When trimethylaluminium adsorbed on a full inhibitor layer of acetic acid (bound by AcOH + OH* → C2H3O2* + H2O; 5.4 per nm²) on a-Al2O3 with a surface OH coverage of 7.2 per nm² (slab cell with a surface area of 1.11 nm²) is calculated with transition-state theory on r2SCAN+rVV10 (remark: not checked against measurements; one patch of a glass that a learned potential made; the reference layer relaxed to a lower form; the slab has a lower form; with estimated vibrations), the Arrhenius activation energy of molecular desorption (250 °C) is 1.31 eV, the log10 of the prefactor of molecular desorption in s⁻¹ (250 °C) is 19.0, the log10 of the rate constant of molecular desorption in s⁻¹ (150 °C) is 3.4, the log10 of the rate constant of molecular desorption in s⁻¹ (250 °C) is 6.4 and the log10 of the rate constant of molecular desorption in s⁻¹ (350 °C) is 8.4.